DFT results

monoclinic Pd2SY6 (P2_1/c) | DFT-r2SCAN | ⟨V_Bader⟩(Y) 22.3 Å³ | ⟨V_Bader⟩(Pd) 39.4 Å³ | ⟨V_Bader⟩(S) 26.2 Å³
orthorhombic GaMgRu (Amm2) | DFT-r2SCAN | ⟨V_Bader⟩(Mg) 5.5 Å³ | ⟨V_Bader⟩(Ru) 22.9 Å³ | ⟨V_Bader⟩(Ga) 16.7 Å³
triclinic C19H14Cl2O2 (P-1) | r2SCAN+rVV10 | ⟨V_Bader⟩(C) 10.4 Å³ | ⟨V_Bader⟩(H) 6.0 Å³ | ⟨V_Bader⟩(O) 13.4 Å³ | ⟨V_Bader⟩(Cl) 31.2 Å³
Na2PuSnS4 (P2/m) | DFT-r2SCAN | ⟨V_Bader⟩(Na) 9.5 Å³ | ⟨V_Bader⟩(Pu) 20.1 Å³ | ⟨V_Bader⟩(Sn) 18.9 Å³ | ⟨V_Bader⟩(S) 31.8 Å³
tetragonal BPt4 (P4/nmm) | DFT-r2SCAN | ⟨V_Bader⟩(Pt) 15.9 Å³ | ⟨V_Bader⟩(B) 6.2 Å³
monoclinic Sm2Mo3O12 (samarium molybdate) (C2/c) | DFT-r2SCAN | ⟨V_Bader⟩(Sm) 14.9 Å³ | ⟨V_Bader⟩(Mo) 9.7 Å³ | ⟨V_Bader⟩(O) 14.7 Å³
rhombohedral Au (gold) (R-3m) | DFT-r2SCAN | ⟨V_Bader⟩(Au) 17.5 Å³
cubic Ba2CuRhZn6 (Fm-3m) | DFT-r2SCAN | ⟨V_Bader⟩(Ba) 27.5 Å³ | ⟨V_Bader⟩(Rh) 23.2 Å³ | ⟨V_Bader⟩(Cu) 17.0 Å³ | ⟨V_Bader⟩(Zn) 21.2 Å³
orthorhombic B4RuSc (Cmmm) | DFT-r2SCAN | ⟨V_Bader⟩(Sc) 9.5 Å³ | ⟨V_Bader⟩(Ru) 13.8 Å³ | ⟨V_Bader⟩(B) 8.3 Å³
triclinic C24H20N4O4 (P-1) | r2SCAN+rVV10 | ⟨V_Bader⟩(C) 10.1 Å³ | ⟨V_Bader⟩(H) 5.3 Å³ | ⟨V_Bader⟩(O) 16.3 Å³ | ⟨V_Bader⟩(N) 12.9 Å³
Ir4Sn3Ge (Pm) | DFT-r2SCAN | ⟨V_Bader⟩(Ir) 20.9 Å³ | ⟨V_Bader⟩(Sn) 16.7 Å³ | ⟨V_Bader⟩(Ge) 14.1 Å³
monoclinic C14H11NO3 (P2_1) | r2SCAN+rVV10 | ⟨V_Bader⟩(C) 10.9 Å³ | ⟨V_Bader⟩(H) 6.6 Å³ | ⟨V_Bader⟩(O) 14.8 Å³ | ⟨V_Bader⟩(N) 6.5 Å³